DFT (r2SCAN) predicts that μ-Nb6Co7 (at 10 GPa) has an a-axis lattice constant of 4.798 Å, a unit-cell parameter c of 25.37 Å, a calculated density of 9.551 g/cm³, an average nearest-neighbor distance ⟨d_NN⟩ of 2.478 Å, a shortest Co–neighbor distance in the first coordination shell of 2.357 Å and a first-shell Co bond distance (max.) of 2.888 Å. DFT (r2SCAN) predicts that Ti2Cr6C4AsP3 (space group Cm) (remark: doubtful) has a volume per atom of 11.6 Å3/atom. DFT (LDA) predicts that trigonal HfV2SiC4 (space group P3m1) has a density of states within about 0.2 eV of the Fermi energy of 0.666 states/eV per atom. PET-OMat-S (machine-learned potential) gives CoRhAl4 (space group Cmmm) a volume per atom of 13.7 Å3/atom. DFT-PBEsol predicts that rhombohedral CoPtAl6 (space group R3m) has a calculated density of 5.762 g/cm³, an average nearest-neighbor distance ⟨d_NN⟩ of 2.650 Å, an a-axis lattice constant of 2.816 Å, a unit-cell parameter c of 52.36 Å and a mean bond length between the Pt site and its 12 nearest neighbours of 2.712 Å. DFT-PBEsol predicts that tetragonal In2SnS (space group I-42d) ((001)-plane biaxial strain: +4.5%) has an elastic strain energy of 16.10 meV per atom and an average in-plane normal stress (+ tensile, − compressive) of 1.807 GPa. GLLB-SC gives a sheet of InGaSSe (isotropic in-plane strain of -0.75%) an electron effective mass m* of 0.36 m₀. hybrid DFT (HSE06) gives monoclinic Mg2PbZnS4 (space group Pm) a computed direct band gap of 2.735 eV and a median photon energy of the optical transitions of 6.623 eV.